{"compound": "amorphous SiO2 surface with an OH density of 4.1 nm⁻²", "system": "reaction O-H* + Hf(NMe2)4 → O-Hf(NMe2)3* + HNMe2 (Hf(NMe2)4 = tetrakis(dimethylamido)hafnium) at a full inhibitor layer of butanoic acid (bound by nPrCOOH + OH* → C4H7O2* + H2O; 3.4 per nm²), slab cell with a surface area of 1.45 nm²", "method": "r²SCAN+rVV10", "remark": "an unconfirmed saddle; one patch of a glass that a learned potential made; the slab has a lower form", "Bader charge of the reacting O atom at the transition state [e]": -1.52, "Bader charge of the reacting H atom at the transition state [e]": 0.62, "Bader charge of the reacting Hf atom at the transition state [e]": 2.47, "Bader charge of the reacting N atom at the transition state [e]": -1.22}
{"compound": "amorphous Al2O3 surface with an OH density of 7.2 nm⁻²", "system": "reaction O-H* + MoO2Cl2 → O-MoO2Cl* + HCl at a full inhibitor layer of phenol (bound by phenol + OH* → C6H5O* + H2O; 3.6 per nm²), less one molecule per cell,, slab cell with a surface area of 1.11 nm²", "method": "r²SCAN+rVV10", "remark": "one patch of a glass that a learned potential made; the slab has a lower form", "Bader charge of the reacting O atom at the transition state [e]": -1.29, "Bader charge of the reacting H atom at the transition state [e]": 0.47, "Bader charge of the reacting Mo atom at the transition state [e]": 2.60, "Bader charge of the reacting Cl atom at the transition state [e]": -0.47}
{"compound": "chlorinated monoclinic HfO2(-111), with 2.3 terminal Cl and 6.9 bridging Cl per nm²", "system": "etch step *HfCl2 + HCl(g) → *HfCl2-Cl + H (on 1 O) (HCl splitting its H-Cl bond), at a site where one Hf atom starts bonded to O at 1.98, O at 2.03, O at 2.06, O at 2.17, O at 2.31, Cl at 2.42, Cl at 2.73 Å, 1.31 nm² cell", "method": "r²SCAN+rVV10", "remark": "includes the strain of a crowded layer", "Bader charge of the reacting O atom at the transition state [e]": -1.34, "Bader charge of the reacting Hf atom at the transition state [e]": 2.65, "Bader charge of the reacting Cl atom at the transition state [e]": -0.55, "Bader charge of the reacting H atom at the transition state [e]": 0.49}